{"compound": "TlCuSe", "space_group": "P4/nmm", "method": "r²SCAN", "density [g/cm³]": 8.27, "energy above competing phases [meV/atom]": 28, "cohesive energy [eV/atom]": 3.13}